Simulation summary

According to r²SCAN, zinc tin nitride (ZnSnN$_{2}$) (R3m) has a volume of 13.6 Å³/atom.